formula	system	functional	remark	result
crystalline germanium (Fd-3m) with 2.0×10²⁰ cm⁻³ of carbon impurities occupying 0.463% of the lattice sites	neutral dopant in a -43m configuration, repeated periodically, cell clamped at the dopant-free r2SCAN lattice	r²SCAN	not checked against measurements	mean C nearest-neighbour bond length 2.110 Å; shift of C away from its nominal lattice site 0.00 Å; average nearest-neighbor distance of the replaced atom in the undoped crystal 2.458 Å
SiGe (space group F-43m) doped with C to 1.5×10²¹ cm⁻³ (6.25% substitution of Si)	atomically ordered alloy, regular array of charge-neutral dopants, local symmetry -43m, undoped lattice constants from r2SCAN	r²SCAN	not checked against measurements	mean C nearest-neighbour bond length 2.110 Å; shift of C away from its nominal lattice site 0.00 Å; average nearest-neighbor distance of the replaced atom in the undoped crystal 2.402 Å
SiGe (F-43m) with C replacing 3.7% of the Si atoms (8.7×10²⁰ cm⁻³)	atomically ordered alloy, regular array of charge-neutral dopants, local symmetry -43m, undoped lattice constants from r2SCAN	r²SCAN	not checked against measurements	mean C nearest-neighbour bond length 2.134 Å; shift of C away from its nominal lattice site 0.00 Å; average nearest-neighbor distance of the replaced atom in the undoped crystal 2.402 Å
InP (F-43m) with C on 3.12% of the In sites (6.1×10²⁰ cm⁻³)	periodic array of neutral dopants, at the undoped r2SCAN+rVV10 lattice, site symmetry 3m	r²SCAN	not checked against measurements; another form is close in energy, and other methods may prefer it	mean C nearest-neighbour bond length 2.174 Å; shortest C nearest-neighbor distance 1.863 Å; longest first-neighbour distance around the carbon atom 3.106 Å; shift of C away from its nominal lattice site 0.73 Å; magnetic moment per dopant atom 1 μ_B; average nearest-neighbor distance of the replaced atom in the undoped crystal 2.549 Å